Computed values

crystal & symmetry & method & average distance d_avg from Co to the 5 nearest atoms [Å] \\
\hline
Ca4MgCo3S8 & Fmm2, No. 42 & DFT-r2SCAN & 2.337 \\